DFT results

formula	symmetry	functional	remark	result
KTlSeO4	Cmcm	r2SCAN	-	4p-projected electron count per Se site in the occupied bands 1.4; occupied Se 4p band centre relative to the VBM -5.50 eV; 2p-projected electron count per O site in the occupied bands 4.9; occupied O 2p band centre relative to the VBM -2.40 eV
Sc4ZrCo	P4/mmm	r2SCAN	-	electric field gradient Vzz at Zr 1.84 ×10²¹ V/m²; EFG asymmetry (Zr) 0.00; Zr quadrupolar coupling magnitude 7.85 MHz; highest zero-field quadrupole resonance frequency of the Zr nuclei 2.35 MHz; electric field gradient Vzz at Co 0.96 ×10²¹ V/m²; EFG asymmetry (Co) 0.00
BaAu4Ge12	Im-3	r2SCAN	-	volume-normalized absorption cross section of a small nanosphere in water (400–700 nm) 10 μm²/μm³; volume-normalized absorption cross section of a small nanosphere in water (700–1350 nm) 3.4 μm²/μm³
TlAgYCl5	C2/c	r²SCAN+rVV10	-	average volume per atom 28.0 Å³ per atom
V4Cr3Ga	P4/mmm	r2SCAN	-	Curie temp. 919 K; magnetic ordering temperature in the mean-field approximation 1350 K; Weiss temperature -3070 K; width of the magnon spectrum 701 meV
IrZn13	C2/m	r2SCAN	-	average volume per atom 14.3 Å³ per atom
Sr2MnMoO6	C2/c	r²SCAN+U shifted to the HSE06 gap	-	refractive index n along [010] at λ = 589 nm 2.59; refractive index at 10° from [001] at a wavelength of 589 nm 2.70; 589 nm refractive index along an indicatrix axis inclined at 10° to a 2.93
Pd9Ge2Bi	P4/mmm	r2SCAN	metallic, and in good metals electrons carry most of the heat	Pugh's ratio B/G 3.42; longitudinal speed of sound 4.41 km s⁻¹; shear sound velocity 2.02 km s⁻¹; average elastic wave velocity vm 2.28 km s⁻¹; T_Debye 271 K; theoretical minimum κL 0.75 W/mK